O vacancy plus H close to the interface between monoclinic-phase HfO2(001) and amorphous SiO2, 2.5 Å from interface 1 in m-HfO2 | hybrid DFT (HSE06) (remark: one site in one model; a metastable level; includes a wider rearrangement of the stack; this method missed its lab check) | CTL (0/-1) relative to the m-HfO2 VBM: 4.41 eV